[a mean-field microkinetic model on rev-vdW-DF2 (worse than guessing on published processes)] thermal atomic layer deposition of iridium on the Ir(100) surface from Ir(EtCp)(cod) followed by O3 and then H2, doses: 10 Pa for 2 s then 100 Pa for 10 s then 100 Pa for 10 s, with 5 s purges, cod: 1,5-cyclooctadiene (remark: this model missed its lab check; the model has no sink for the precursor's carbon, so any that stays limits growth; the precursor may go on decomposing, so the real window may end far lower; the film may be impure): T_min of the ALD window (scan range 50–400 °C) = 200 °C